When Cd8Zn24Se32Br (R3m, No. 160) (no spin) is calculated with r²SCAN, the calculated band gap is 0.0 eV.